Calculations on the dissociation of cyclo[CH2CH2CHCHCH]* into CpH* and H* on the Ru(10-15) surface with harmonic transition-state theory on RPBE//rev-vdW-DF2 yield a 200 °C forward rate constant, log10(k/s⁻¹) of 10.8, a 300 °C forward rate constant, log10(k/s⁻¹) of 11.2, a 400 °C forward rate constant, log10(k/s⁻¹) of 11.4 and a log10(k_rev/s⁻¹) at 300 °C, per site at unit coverages of 7.1.

Calculations on the reaction cyclo[C(CH2CH3)(O)CHCHCHCHCH]* → cyclo[C(CH2CH3)(O)CCHCHCHCH]* + H* on Mo(321) with harmonic transition-state theory on r²SCAN+rVV10//rev-vdW-DF2 (remark: the same calculation in rev-vdW-DF2 missed its lab check on barriers) yield a 200 °C forward rate constant, log10(k/s⁻¹) of 4.6, a 300 °C forward rate constant, log10(k/s⁻¹) of 6.1, a 400 °C forward rate constant, log10(k/s⁻¹) of 7.2 and a log10(k_rev/s⁻¹) at 300 °C, per site at unit coverages of 2.1.